{"formula": "tetragonal SnWO5", "sg": "I4mm", "xc": "r²SCAN", "me* [m₀]": 1.38}
{"formula": "InGa3P4", "sg": "P3m1", "xc": "r²SCAN", "me* [m₀]": 0.19}
{"formula": "YScGaN3", "sg": "P3m1", "xc": "revPBE", "me* [m₀]": 0.38}
{"formula": "rhombohedral Hf4S7Se", "sg": "R3m", "xc": "GGA-PBE", "me* [m₀]": 0.31}
{"formula": "KH2PO3Te", "sg": "Cm", "xc": "r²SCAN", "me* [m₀]": 0.74}
{"formula": "orthorhombic KAlHf2O6", "sg": "Amm2", "xc": "GGA-PBE", "me* [m₀]": 0.50}
{"formula": "tetragonal AuBS2", "sg": "I-42d", "xc": "PBE+D3(BJ)", "me* [m₀]": 0.21}
{"formula": "tetragonal CaCdHg6S8", "sg": "P-42m", "case": "P = 4 GPa", "xc": "GLLB-SC", "me* [m₀]": 0.11}
{"formula": "AlPb2TaO6", "sg": "Pmm2", "xc": "GGA-PBE", "remark": "doubtful", "me* [m₀]": 0.44}
{"formula": "zinc-blende aluminium arsenide", "case": "+0.5% isotropic strain within the (001) plane", "xc": "GLLB-SC", "remark": "doubtful: the result may have an error that comes from the set-up or the analysis", "me* [m₀]": 0.34, "experimental value": "unstrained AlAs (F-43m): electron mass 0.35 m_e (density-of-states, approximate)"}
{"formula": "monoclinic NaO3Cl", "sg": "P2_1/m", "xc": "PBEsol+D3(BJ)", "me* [m₀]": 2.49}
{"formula": "Pb3F5Br", "sg": "Cmc21", "case": "at 4.5 GPa", "xc": "GGA-PBEsol", "remark": "doubtful", "me* [m₀]": 0.83}
{"formula": "monoclinic Li2TaNbO6", "sg": "C2", "xc": "GGA-PBEsol", "me* [m₀]": 1.67}
{"formula": "rhombohedral NaYS2 (sodium yttrium sulfide)", "sg": "R-3m", "xc": "GLLB-SC", "me* [m₀]": 0.59}
{"formula": "lithium niobite (LiNbO2)", "case": "+3% equibiaxial strain in (0001), other strain components zero", "xc": "GGA-PBEsol", "remark": "doubtful", "me* [m₀]": 0.69}
{"formula": "monoclinic GaAlAsP", "sg": "Pm", "case": "ε = -4.5% along [010], all other strain components zero", "xc": "GLLB-SC", "me* [m₀]": 0.31}
{"formula": "rhombohedral Tl3AsSe3 (thallium arsenic selenide)", "sg": "R3m", "case": "at the lattice parameters of Tl3AsS3", "xc": "r²SCAN", "me* [m₀]": 0.27}
{"formula": "tetragonal Cs2CuSbF6", "sg": "P4/mmm", "xc": "LDA+U", "me* [m₀]": 0.42}
{"formula": "tetragonal PbSrTiSnO6", "sg": "P4/mmm", "xc": "vdW-DF-C09", "me* [m₀]": 0.45}
{"formula": "rhombohedral LiAgTaNbO6", "sg": "R3", "xc": "GGA-PBEsol", "me* [m₀]": 1.39}
{"formula": "orthorhombic SrGa2Se4 (strontium selenogallate)", "sg": "Cccm", "case": "+2.4% equibiaxial strain in (010), other strain components zero", "xc": "GGA-PBEsol", "me* [m₀]": 0.38}
{"formula": "rhombohedral YSc2In2N5", "sg": "R3m", "case": "+3% equibiaxial strain in (0001), other strain components zero", "xc": "GGA-PBE", "me* [m₀]": 0.61}
{"formula": "MgZn3O4", "sg": "Pm", "case": "+1.5% biaxial strain in the (010) plane, other dimensions held", "xc": "GGA-PBEsol", "me* [m₀]": 0.18}
{"formula": "orthorhombic ZrTi3O8", "sg": "Cmmm", "case": "[100], [010] shear strain component = +1.5%", "xc": "GGA-PBE", "remark": "doubtful", "me* [m₀]": 0.95}